With LAK on r2SCAN geometries, we obtain for an O atom (bonded to 3 Ga at 1.88 to 1.95 Å) in amorphous Ga-Zn oxide (Ga:Zn = 2:1) (defect-free, quenched sample 1) (remark: such values missed their lab check; a learned potential made the glass) a NQCC C_Q for ¹⁷O of 6.43 MHz.
Calculations on an O atom (neighbours Ga at 1.84 Å (which has 4 O), Zn at 1.91 Å (4 O), In at 2.16 Å (5 O); 3.35 Å from the defect) at interstitial H (charge -1; as H on metal; nearest metals In at 1.8 Å, Zn at 2.3 Å, In at 2.8 Å, Zn at 3.0 Å and Zn at 3.1 Å) in amorphous 4:2:3 indium-gallium-zinc oxide with LAK on r2SCAN geometries (remark: such values missed their lab check; a learned potential made the glass; usually not the lowest form at this charge) yield a NQCC C_Q for ¹⁷O of -3.17 MHz and an electric-field-gradient (EFG) asymmetry η of 0.46.
Calculations on an O atom (bonded to 1 In, 1 Ga and 1 Zn; 3.12 Å from the defect) at an O vacancy (charge 0; the missing O was bonded to 3 In; nearest metals In at 1.9 Å, In at 2.0 Å, In at 2.1 Å, Zn at 2.9 Å and Ga at 3.4 Å) in amorphous InGaZnO4 generated with a cooling rate of 3 K/ps with HSE06 on r2SCAN geometries (remark: such values missed their lab check; a learned potential made the glass) yield a NQCC C_Q for ¹⁷O of 4.80 MHz.
Calculations on an O atom (bonded to 4 In; to 3 In without the defect; 3.99 Å from the defect) at interstitial H (charge -1; as H on metal; nearest metals In at 1.8 Å, In at 2.1 Å, Ga at 2.9 Å, In at 3.0 Å and Ga at 3.4 Å) in amorphous In-Ga-Zn oxide (In:Ga:Zn = 2:3:1) with LAK on r2SCAN geometries (remark: such values missed their lab check; a learned potential made the glass; usually not the lowest form at this charge; the sign means little, as η is near 1) yield a NQCC C_Q for ¹⁷O of 2.61 MHz.
With DFT-r2SCAN, we obtain for an O atom (bonded to 4 In; 3.35 Å from the defect) at an O vacancy holding one H (charge -1; as H on metal; the missing O was bonded to 3 In; nearest metals In at 2.1 Å, In at 2.2 Å, In at 2.3 Å, In at 2.6 Å and In at 3.6 Å) in amorphous 10:1:1 indium-gallium-zinc oxide (remark: such values missed their lab check; a learned potential made the glass; it may ionize in a larger cell; metals trap two of the electrons, and in HSE06 such forms are almost never as stable as charge +1) a NQCC C_Q for ¹⁷O of 1.07 MHz and an electric-field-gradient (EFG) asymmetry η of 0.83.
With LAK on r2SCAN geometries, we obtain for an O atom (bonded to 2 In and 1 Zn; to 2 In and 2 Zn without the defect; 3.75 Å from the defect) at an O vacancy holding one H (charge +1; as H on metal; the missing O was bonded to 2 In and 2 Zn; nearest metals Zn at 2.0 Å, In at 2.2 Å, Zn at 2.2 Å, In at 2.3 Å and Ga at 3.7 Å) in amorphous 5:1:6 indium-gallium-zinc oxide (remark: such values missed their lab check; a learned potential made the glass) a NQCC C_Q for ¹⁷O of 4.96 MHz.
With HSE06 on r2SCAN geometries, we obtain for an O atom (bonded to 3 In and 1 Ga at 2.02 to 2.31 Å) in amorphous 2:1:1 indium-gallium-zinc oxide (defect-free, quenched sample 1) (remark: such values missed their lab check; a learned potential made the glass) a NQCC C_Q for ¹⁷O of 2.92 MHz.
Calculations on an O atom (bonded to 1 Ga and 2 Zn; 3.81 Å from the defect) at an O vacancy holding one H (charge +1; as H on metal; the missing O was bonded to 1 In, 1 Ga and 2 Zn; nearest metals Ga at 1.9 Å, Zn at 2.0 Å, Zn at 2.4 Å, In at 2.8 Å and Zn at 3.6 Å) in amorphous 1:3:6 indium-gallium-zinc oxide with DFT-r2SCAN (remark: such values missed their lab check; a learned potential made the glass) yield a NQCC C_Q for ¹⁷O of 5.53 MHz and an electric-field-gradient (EFG) asymmetry η of 0.29.